First-principles data

Within transition-state theory on ωB97M-V//r2SCAN+rVV10, the reaction O-H* + Mo(NtBu)2(NMe2)2 → O-Mo(NtBu)2(NMe2)* + HNMe2 (Mo(NtBu)2(NMe2)2 = bis(tert-butylimido)bis(dimethylamido)molybdenum) at a full inhibitor layer of butylphosphonic acid (bound by BuPO3H2 + OH* → PC4H10O3* + H2O; 5.4 per nm²), less one molecule per cell, on amorphous Al2O3 with 7.2 OH per nm² (1.11 nm² cell, gas at 10 Pa) (remark: not checked against measurements; crowded by its periodic images; from a constrained structure, not a true saddle; one patch of a glass that a learned potential made; the reference layer relaxed to a lower form; the slab has a lower form; with estimated vibrations) is found to have a log10 k_fwd (k_fwd in s⁻¹, adsorbed reactant) at 250 °C of -67.8.